At the HSE06 hybrid DFT level, Mg on Al's site next to a vacancy of Al in wurtzite AlN in P63mc (charge 0, spin 1, about Cs symmetry, nucleus: Mg with 4 N at 2.01 to 2.06 Å, part of the defect, 3.11 Å from the atom with the most spin) (remark: the ground state is unsure; may be spin-contaminated; the isotropic part lacks core polarization) shows an isotropic part of the ²⁵Mg hyperfine tensor of -1.78 MHz and an axial component b of the ²⁵Mg hyperfine tensor (A∥ = A_iso + 2b) of 0.24 MHz.

At the HSE06 hybrid DFT level, the Ti_Mg-B_Mg associate in magnesia (charge -1, spin 1, about Cs symmetry, nucleus: Mg with 6 O at 1.96 to 2.14 Å, 6.64 Å from the atom with the most spin) (remark: the isotropic part lacks core polarization) shows an isotropic part of the ²⁵Mg hyperfine tensor of -1.30 MHz and an axial component b of the ²⁵Mg hyperfine tensor (A∥ = A_iso + 2b) of -0.10 MHz.

At the DD-PBE0 on HSE06 geometries level, the Mg_Si-As_Si associate in 4H-carborundum in P6_3mc (4H polytype, charge +1, spin 1, on the hexagonal site of Si and the quasi-cubic site of Si, about Cs symmetry, nucleus: Mg with 4 C at 2.07 to 2.13 Å, part of the defect, 2.13 Å from the atom with the most spin) (remark: the isotropic part lacks core polarization) shows an isotropic part of the ²⁵Mg hyperfine tensor of 6.90 MHz and an axial component b of the ²⁵Mg hyperfine tensor (A∥ = A_iso + 2b) of 1.69 MHz.

At the DD-PBE0 on HSE06 geometries level, the Mg_Al-C_Al associate in α-aluminium oxide in R-3c (charge +1, spin 1/2, about C1 symmetry, nucleus: Mg with 6 O at 1.94 to 2.27 Å, part of the defect, 1.96 Å from the atom with the most spin) (remark: the isotropic part lacks core polarization) shows an isotropic part of the ²⁵Mg hyperfine tensor of 2.89 MHz and an axial component b of the ²⁵Mg hyperfine tensor (A∥ = A_iso + 2b) of -0.33 MHz.

At the r2SCAN on HSE06 geometries level, the Ti_Hf-Mg_Hf associate in monoclinic hafnium dioxide (charge -1, spin 1/2, about C1 symmetry, nucleus: Mg with 6 O at 2.09 to 2.28 Å, part of the defect, 2.16 Å from the atom with the most spin) (remark: this charge is never the stable one; the isotropic part lacks core polarization) shows an isotropic part of the ²⁵Mg hyperfine tensor of 2.20 MHz and an axial component b of the ²⁵Mg hyperfine tensor (A∥ = A_iso + 2b) of -0.20 MHz.

According to HSE06 hybrid DFT, the Mg_C-Al_C associate in diamond (carbon) (charge +1, spin 1, about C3v symmetry, nucleus: Mg with 6 C at 1.99 to 2.25 Å and 1 Al at 2.12 Å, part of the defect, 1.99 Å from the atom with the most spin) (remark: the isotropic part lacks core polarization) has an isotropic part of the ²⁵Mg hyperfine tensor of 14.5 MHz and an axial component b of the ²⁵Mg hyperfine tensor (A∥ = A_iso + 2b) of 1.77 MHz.

At the PBEsol on HSE06 geometries level, Mg on B's site next to N on B's site in h-BN in P63/mmc (at the measured lattice, charge +2, spin 1/2, about C1 symmetry, nucleus: Mg with 4 N at 1.94 to 2.11 Å, part of the defect, 1.97 Å from the atom with the most spin) (remark: the isotropic part lacks core polarization) shows an isotropic part of the ²⁵Mg hyperfine tensor of 5.66 MHz and an axial component b of the ²⁵Mg hyperfine tensor (A∥ = A_iso + 2b) of -0.59 MHz.